Simulation summary

When Fr2TlLaI6 [Fm-3m] is calculated with r2SCAN+rVV10, the ΔHf is -1.51 eV atom⁻¹.

When YPt2Au [#139] is calculated with r²SCAN, the ΔHf is -0.91 eV atom⁻¹.

When Hf2Pd3Ag [#99] is calculated with r²SCAN, the ΔHf is -0.67 eV atom⁻¹.

When Mg2InBi2 [#11] is calculated with r2SCAN+rVV10, the ΔHf is -0.16 eV atom⁻¹.

When Ba2CaOs3O12 [#5] is calculated with r²SCAN, the ΔHf is -1.89 eV atom⁻¹.

We ran r²SCAN on SrHfP2 [R-3m] and found that its ΔHf is -1.40 eV atom⁻¹.

We ran r²SCAN on roterbärite (BiCuPdSe3) and found that its ΔHf is -0.37 eV atom⁻¹.

We ran r2SCAN+U on Cs2PuCl5 [#62] and found that its ΔHf is -2.41 eV atom⁻¹.

When RbMnRuAs2 [#119] is calculated with r²SCAN, the ΔHf is -0.51 eV atom⁻¹.

We ran r²SCAN on CmSi3N5 [#19] and found that its ΔHf is -1.40 eV atom⁻¹.

When Na3ScNp2Se6 [C2/m] is calculated with r2SCAN+rVV10, the ΔHf is -1.76 eV atom⁻¹.

When LiAgPbCl6 [#163] is calculated with r2SCAN+rVV10, the ΔHf is -1.14 eV atom⁻¹.

We ran r2SCAN+U on Ba3NpZr2O9 [#164] and found that its ΔHf is -3.59 eV atom⁻¹.

When Sc2Ir5Ge [Pbam] is calculated with r²SCAN, the ΔHf is -0.77 eV atom⁻¹.

We ran r²SCAN on CaIn3Sn [#63] and found that its ΔHf is -0.30 eV atom⁻¹.

We ran r²SCAN on BaCu3P3 [#223] and found that its ΔHf is -0.47 eV atom⁻¹.

When SrCaRh2Zn [#44] is calculated with r²SCAN, the ΔHf is -0.42 eV atom⁻¹.

When C18H11O7PRe2 [#2] is calculated with r2SCAN+rVV10, the ΔHf is -0.30 eV atom⁻¹.

When La2CuGa3Al4 [#115] is calculated with r²SCAN, the ΔHf is -0.53 eV atom⁻¹.

When Mg14NiCu [Amm2] is calculated with r²SCAN, the ΔHf is 0.03 eV atom⁻¹.

We ran r²SCAN on Pr2Fe17C3 [#166] and found that its ΔHf is 0.01 eV atom⁻¹.

We ran r²SCAN on Pd2PbBi [#8] and found that its ΔHf is -0.28 eV atom⁻¹.

When Ag6SbF12 [#148] is calculated with r²SCAN, the ΔHf is -1.60 eV atom⁻¹.

We ran r2SCAN+rVV10 on C22H24O6S2 [P-1] and found that its ΔHf is -0.23 eV atom⁻¹.

We ran r²SCAN on Ba4PdCu3 [#25] and found that its ΔHf is -0.14 eV atom⁻¹.

When Rh2AuAl [#123] is calculated with r²SCAN, the ΔHf is -0.49 eV atom⁻¹.

We ran r²SCAN on SrPdCuGa2 [#119] and found that its ΔHf is -0.52 eV atom⁻¹.

When RaAuF6 [#2] is calculated with r²SCAN, the ΔHf is -2.29 eV atom⁻¹.

We ran r²SCAN on Ce2AgP2N [#12] and found that its ΔHf is -1.23 eV atom⁻¹.

When K5AgO2Te [#123] is calculated with r2SCAN+rVV10, the ΔHf is -1.16 eV atom⁻¹.

When Ho4CoCd [F-43m] is calculated with r²SCAN, the ΔHf is -0.23 eV atom⁻¹.

We ran r²SCAN on Li2EuScF8 [#82] and found that its ΔHf is -3.81 eV atom⁻¹.